First-principles data

Formula & Space group & Functional & Calculated band gap [eV] \\
\hline
KTlSeS & Ima2 & HSE06 & 2.1 \\
CuGa$_2$AsSe$_2$ & I-4m2, tetragonal & GW (G0W0 from r2SCAN) & 0.4 \\